DFT results

* amorphous Ge13Sb8Se59Te20: r²SCAN+rVV10 (remark: a learned potential made the glass) ρ 4.779 g/cm3, elastic modulus 15.8 GPa, CN_avg 2.39, average bond length 2.508 Å, formation energy -0.0845 eV per atom